DFT results

Formula  Symmetry  Case  Functional  Remark  Energy relative to the C2/m structure [meV/atom]
BC8 carbon  -  -  GFN1-xTB (tight binding)  -  525.9
In4Bi  P-3m1, trigonal  -  BLYP  doubtful: it includes the strain energy of another functional's geometry  19.53
YCuS2  Pnma, orthorhombic  -  r²SCAN  -  1.54
niobium diarsenide  C2/m, monoclinic  initial structure: C2  revTPSS  doubtful: it includes the strain energy of another functional's geometry  -0.01